DFT results

We ran HSE06 hybrid DFT on barium incorporated on the hafnium sublattice (Ba_Hf) in ordered Hf0.5Zr0.5O2 (Cmmm) (remark: this charge state isn't settled) and found that its r_min(Ba–O), charge state q = +2 is 2.37 Å, its displacement of Ba from the lattice site in charge state +2 is 0.75 Å, its r_min(Ba–O), charge state q = +1 is 2.39 Å, its displacement of Ba from the lattice site in charge state +1 is 1.03 Å, its r_min(Ba–O), charge state q = -2 is 2.39 Å and its displacement of Ba from the lattice site in charge state -2 is 0.35 Å.
We ran r2SCAN meta-GGA on barium incorporated on the lead sublattice (Ba_Pb) in PZT 50/50 (Pb2ZrTiO6) (R3m) (Wyckoff 3a site, 9-fold coordinated by O, mean neighbour distance 2.77 Å) (remark: this charge state isn't settled) and found that its r_min(Ba–O), charge state q = +1 is 2.78 Å and its displacement of Ba from the lattice site in charge state +1 is 0.30 Å.